Task: estimate the r²SCAN+rVV10 result for the reaction O-H* + Hf(MeCp)2Me(OMe) → O-Hf(MeCp)2(OMe)* + CH4 (Hf(MeCp)2Me(OMe) = methoxo(methyl)bis(methylcyclopentadienyl)hafnium) on m-ZrO2(-111) hydroxylated with 4.5 bridging OH nm⁻² (1.33 nm² of surface per supercell) (remark: other bonds change too).
Answer: length of the new Hf-O bond in the product 1.92 Å

Task: estimate the HSE06 on r²SCAN+rVV10 geometries result for zinc blende AlN with Er on 4.17% of the cation sites (stress-free, one quasi-random Al46Er2N48 cell) (remark: not checked against measurements; 4f levels left out).
Answer: valence band edge relative to the wurtzite VBM, with levels aligned at the anions -0.02 eV and ΔEc relative to wurtzite (anion-aligned) -1.05 eV

Q: What does CCSD(T)//PBE0-D3(BJ) give for the gas-phase reaction Si(CH2SiMe3)(NMe2)3 → Si(NMe2)3 + CH2SiMe3?
A: The bond strength as the dissociation enthalpy at T = 298 K is 388.8 kJ mol⁻¹.

Task: estimate the HSE06 on r²SCAN geometries result for an O atom (bonded to 3 In and 1 Ga; 3.72 Å from the defect) at interstitial H (charge +1; as a hydroxyl; nearest metals Zn at 2.4 Å, In at 2.5 Å, In at 2.8 Å, In at 3.0 Å and In at 3.1 Å) in amorphous In-Ga-Zn oxide (In:Ga:Zn = 5:1:3) (remark: such values missed their lab check; a learned potential made the glass; the sign means little, as η is near 1).
Answer: C_Q (e²qQ/h) of ¹⁷O -2.71 MHz